Calculated properties

| crystal | symmetry | case | method | isotropic ¹⁷O hyperfine coupling a [MHz] | axial ¹⁷O hyperfine coupling b (A∥ = a + 2b) [MHz] | quadrupole coupling eQVzz/h of ¹⁷O [MHz] | net spin on the atom (in its Voronoi cell) [electrons] |
|---|---|---|---|---|---|---|---|
| monoclinic ZrO2 | P21/c | Ge on Zr's site next to interstitial O, charge +1, spin 1/2, about C1 symmetry, nucleus: O with 3 Zr at 2.05 to 2.15 Å, 2.98 Å from the atom with the most spin | DD-PBE0 on HSE06 geometries | -6.83 | -6.17 | 1.99 | 0.034 |